DFT results

| Crystal | Space group | Theory | Incompressibility [GPa] |
|---|---|---|---|
| InGa2P2As | Imm2 | HSE06 | 76 |
| MnFeAl | P4/nmm | PBEsol | 179 |
| Ca2RhPd3Ge4 | P-4m2 | optB88-vdW | 93 |
| AsNbO4 | P-1 | rVV10 | 54 |
| Ta3Mo2Rh | Cmmm | PET-OMAD-S (machine-learned potential) | 228 |
| LiGaS2 (lithium thiogallate) | I-42d | r²SCAN | 49 |
| Zr2MoGe2 | P4/mbm | r²SCAN | 162 |
| TaNb3N4O4 | C2 | r²SCAN | 204 |
| CaFePN | P4/nmm | r²SCAN | 147 |
| CaPtAl | P-62m | PET-OMat-S (machine-learned potential) | 84 |
| Pb4SSe2Te | P4/mmm | PBEsol | 52 |
| PdPtSe4 | P2_1/c | PBEsol | 111 |
| Zn6Te5Se | I222 | SevenNet-l3i5 (machine-learned potential) | 52 |
| IrCo2Al4 | Cmmm | HSE06 | 179 |
| Li6Be3Si2Ge | Imm2 | SevenNet-l3i5 (machine-learned potential) | 66 |
| Mg2CdZnSe4 | I-42m | MACE-MPA-0 (machine-learned potential) | 46 |